Heusler Co2NbAl, double counting: fixed, kelvin: 600 by PBEsol+DMFT at 600 K with a fixed double counting, paramagnetic → DMFT-calculated electronic gap of the paramagnet 0.0 eV, m*/m_band (DMFT) 2.1, DMFT-calculated electronic heat capacity coefficient per f.u. 27.5 mJ/(mol K²), DMFT long-time local moment along one axis in the paramagnetic state, maximum over sites 0.6 μB, largest DMFT instantaneous on-site magnetic moment (z component) 1.71 μB